DFT results

compound, symmetry, method, volume [Å³ per atom]
Na3Sc2InS6, C2/m, DFT (PBEsol), 20